Computed values

1. Bi2Sb4Se3Te6 (space group P3m1, no. 156), neutral V_Te defect (site 1 of 6), cell size N_atoms = 45: r2SCAN+D3(BJ) mean outward relaxation of the nearest neighbours around the defect -0.162 Å, largest host-atom relaxation distance 0.164 Å
2. triclinic CuWO4 (space group P-1, no. 2), (100) surface plane, 13.9-Å-thick slab: PBEsol+DMFT (remark: not the ground state) largest paramagnetic-state d-shell local moment at long times 0.946 Bohr magnetons, max. instantaneous d moment 0.995 Bohr magnetons